Simulation summary

At the hybrid DFT (HSE06) level, Ti2TaBa3O9 (space group P-3m1, #164) shows a volume of 13.0 Å³/atom.